At the r²SCAN+D3(BJ) level, monoclinic Ge6As4SbP (Cm) shows an enthalpy of mixing ΔH_mix from the C2/m end members Ge3As2P and Ge3As2Sb of 5.082 meV/atom.